Calculated properties

1. orthorhombic In3N6Sc2Y [Imm2]: PBEsol atomic volume 12.4 A^3/atom
2. rhombohedral ordered Sn0.2Si0.8C [R3m], under biaxial strain of +1.2% in the (10-10) plane: LDA cell parameter along the c axis 39.46 Å, calculated density 4.218 g/cm^3, nearest-neighbor distance averaged over all atoms 1.907 Å, shortest bond length from C to its first coordination sphere 1.851 Å, d_max from C to its first coordination shell 2.053 Å, strain perpendicular to the (10-10) plane -0.459 %
3. rhombohedral AsGeRu6 [R-3m]: WC (remark: doubtful: it includes the strain energy of another functional's geometry) formation energy per atom 0.22 eV per atom
4. rhombohedral ordered HgSe0.2Te0.8 [R3m]: Stillinger-Weber (force field) min. optical phonon freq. at Γ (imag. as negative) 21.88 cm-1
5. orthorhombic ordered In0.8Ga0.2As [Imm2]: PET-OMAD-S (machine-learned potential) min. optical phonon freq. at Γ (imag. as negative) 42.89 cm-1
6. trigonal MoPt [P-3m1], cell parameters taken from MoRu: TPSS calculated Eg 0.00 eV
7. trigonal B3GaN2P2 [P3m1]: GFN1-xTB (tight binding) min. optical phonon freq. at Γ (imag. as negative) -39.47 cm-1
8. tetragonal ordered Hf0.5Zr0.5N [P4/nmm], under biaxial strain of -3.6% in the (110) plane: PET-MAD-S 1.6 (machine-learned potential) energy difference ΔE with respect to the unstrained lattice 61.11 meV/atom, direction-averaged in-plane stress σip (positive for tension) -25.25 GPa
9. orthorhombic Ba3O9Ti2Zr [Cmmm]: PBE calculated direct band gap 2.133 eV
10. monoclinic ordered Mg0.4Zn0.6O [C2/m]: rigid-ion Morse (force field) atomic volume 9.2 A^3/atom
11. monoclinic ordered Ga0.75Al0.25N [Pm]: PBEsol effective mass of electrons 0.21 m_e
12. Cs2CaZnBr6 [Fm-3m]: PET-OMat-S+D3(BJ) (machine-learned potential) (remark: without LO-TO splitting) maximum zone-center phonon frequency (no LO-TO splitting) 198 cm-1
13. orthorhombic Co3Fe [Cmmm], under biaxial strain of -2.4% in the (001) plane: PBEsol atomic volume 10.3 A^3/atom
14. tetragonal Si2V2Zr [I4/mmm]: MACE-MPA-0 (machine-learned potential) elastic stiffness coefficient c11 140.9 GPa, elastic stiffness coefficient c12 152.8 GPa, elastic stiffness coefficient c13 88.56 GPa, elastic stiffness coefficient c33 264.5 GPa, elastic stiffness coefficient c44 96.70 GPa
15. orthorhombic Al2NP [Pmc21]: PBEsol calculated direct band gap 0.633 eV
16. hexagonal cadmium telluride (CdTe) [P6222]: HSE06@PBE calculated Eg 0.84 eV [expt.: CdTe (cubic, F-43m): band gap 1.44 eV (direct)]
17. CSi7 [R3]: GFN1-xTB (tight binding) atomic volume 17.3 A^3/atom
18. TaNbP2 [P3m1]: PBEsol calculated density 7.413 g/cm^3, nearest-neighbor distance averaged over all atoms 2.401 Å, cell length a 3.353 Å, cell parameter along the c axis 7.726 Å, mean P-site bond distance (CN = 4) 2.420 Å
19. monoclinic Cu7InO4 [P2/m], +1.5% strain applied along the [001] axis: PBE atomic volume 14.7 A^3/atom
20. rhombohedral GeNiSTe [R3m]: PET-OMat-S (machine-learned potential) elastic stiffness coefficient c44 38.35 GPa, Poisson's ratio (Hill) 0.313, polycrystalline P-wave velocity 4.093 km s⁻¹, polycrystalline transverse sound velocity 2.135 km s⁻¹, Debye temperature ΘD from the average sound velocity 266.5 K
21. Na3As-type rubidium arsenide, under biaxial strain of +2% in the (0001) plane: MACE-MPA-0 (machine-learned potential) min. optical phonon freq. at Γ (imag. as negative) 34.01 cm-1
22. tetragonal aluminum tantalate (AlTaO4) [P-4m2], external pressure of 4.5 GPa: GW (G0W0 from LDA) calculated direct band gap 4.991 eV
23. Pb3HfTi2O9 [P4mm]: SevenNet-0 (machine-learned potential) (remark: doubtful: it relaxed to a cell whose proportions differ from the given one's by over 8%) bulk modulus K 62 GPa
24. cubic SrSnO3 [Pm-3m], -2% uniaxial strain along [111]: PBE0@PBE calculated Eg 3.45 eV [expt.: SrSnO3 (Pnma): optical gap 3.88 eV (298 K, direct allowed, undoped sample, UV-visible absorption)]
25. hexagonal Si3Ti3V2 [P63/mcm]: LDA electronic density of states near the Fermi level (within about 0.4 eV) 0.692 states/eV per atom
26. tetragonal ordered W0.5Mo0.5O3 [P4/mmm]: PBEsol (remark: doubtful: it includes the strain energy of another functional's geometry) formation energy per atom -2.04 eV per atom
27. orthorhombic GePd5PtSi2 [Amm2]: PET-OMat-S (machine-learned potential) isotropic shear modulus μ (Hill approximation) 44.76 GPa, Young's modulus (Voigt–Reuss–Hill average) 122.9 GPa, Poisson's ratio (Hill) 0.372, polycrystalline P-wave velocity 4.565 km s⁻¹, polycrystalline transverse sound velocity 2.059 km s⁻¹, Debye temperature ΘD from the average sound velocity 280.6 K
28. B2CS [R3m], -2.4% biaxial strain in the (11-20) plane: PBEsol cell length a 2.844 Å, cell parameter along the c axis 14.46 Å, calculated density 3.182 g/cm^3, nearest-neighbor distance averaged over all atoms 1.661 Å, shortest bond length from C to its first coordination sphere 1.559 Å, d_max from C to its first coordination shell 1.700 Å
29. rock-salt hafnium carbide, under biaxial strain of -3% in the (110) plane: PBE atomic volume 12.1 A^3/atom
30. cubic titanium (Ti) [Im-3m]: revPBE (remark: doubtful: the cell is unstable against strain in DFT) elastic stiffness coefficient c11 94.19 GPa, elastic stiffness coefficient c12 111.8 GPa, elastic stiffness coefficient c44 41.92 GPa
31. NbMoCSi [R3m], -1.2% biaxial strain in the (11-20) plane: PET-MAD-S 1.6 (machine-learned potential) atomic volume 13.4 A^3/atom
32. tetragonal Ni2PrSi2 [I4/mmm]: RPBE+U (remark: doubtful: the cell isn't fully relaxed) calculated Eg 0.00 eV